DFT results

* Mn₂CaAs₂ (P-3m1, No. 164), under biaxial strain of +2% in the (0001) plane: DFT-LDA (remark: not the ground state) net magnetic moment μ 1.72 μ_B/atom
* SnPt₂Co (P4/mmm, No. 123), constrained to the RhPt₂Sn lattice: r²SCAN net magnetic moment μ 0.49 μ_B/atom